Simulation summary

According to PBEsol on HSE06 geometries, a Cl–Y defect pair (Cl_O–Y_Zr) in monoclinic zirconia (charge -1, spin 1/2, on the O site with 3 Zr at a mean 2.09 Å, about C1 symmetry, nucleus: Zr with 7 O at 2.06 to 2.29 Å, 5.56 Å from the atom with the most spin) (remark: hardly checked against measurements for such a metal; the orbital term is left out, and may be large; the isotropic part lacks core polarization) has an axial ⁹¹Zr hyperfine coupling b (A∥ = a + 2b) of 0.47 MHz.